Compound	Symmetry	Case	Method	Result
Ga4La3Pd4	Immm, No. 71	constrained to the La3Pd4Si4 lattice	DFT (r2SCAN)	density of states within about 0.4 eV of the Fermi level 0.708 states/eV per atom
AcCoO6Ru	P312, No. 149	-	optPBE-vdW	density of states within about 0.4 eV of the Fermi level 0.501 states/eV per atom; spin polarisation near the Fermi level 34.20 %; largest spin moment on one atom 1.314 μB
Se10Sn3V2	P-3m1, No. 164	P = 2 GPa	HSE06+D3(BJ)	density of states within about 0.4 eV of the Fermi level 0.190 states/eV per atom; spin polarisation near the Fermi level 86.53 %; largest spin moment on one atom 1.356 μB
GeS4Sc6Sn	C2/m, No. 12	under uniaxial strain of +2% in the [010] direction	DFT (LDA)	density of states within about 0.4 eV of the Fermi level 0.556 states/eV per atom
ScTi2VO6	R3	R3 order with 100% unlike pairs	DFT (r2SCAN)	density of states within about 0.4 eV of the Fermi level 0.463 states/eV per atom; spin polarisation near the Fermi level 64.18 %; largest spin moment on one atom 2.336 μB
Ti6W5Al	Immm	-3% uniaxial strain along [100]	TM	density of states within about 0.4 eV of the Fermi level 1.163 states/eV per atom
Ru7V6	R-3m, No. 166	under uniaxial strain of +1.5% in the [0001] direction	MS-PBEl	density of states within about 0.4 eV of the Fermi level 1.032 states/eV per atom
GeNi3Pd3Si5	P4mm, No. 99	under uniaxial strain of -2.4% in the [110] direction	DFT (LDA)	density of states within about 0.4 eV of the Fermi level 0.304 states/eV per atom
AlMg5Ni6	Immm, No. 71	constrained to the Mg5Pt6Al lattice	AM05	density of states within about 0.4 eV of the Fermi level 0.504 states/eV per atom
AsSb2Te	C2/m, No. 12	+3% [010]/[100] shear strain	DFT (LDA)	density of states within about 0.4 eV of the Fermi level 0.574 states/eV per atom
CuGeP2	Fdd2, No. 43	-	BEEF-vdW	density of states within about 0.4 eV of the Fermi level 0.455 states/eV per atom
AgAu3Pd20	I4/mmm, No. 139	under uniaxial strain of +2.4% in the [110] direction, other dimensions fixed	DFT-PBEsol	density of states within about 0.4 eV of the Fermi level 1.490 states/eV per atom; energy relative to the unstrained cell 6.051 meV/atom; uniaxial stress, positive in tension 5.127 GPa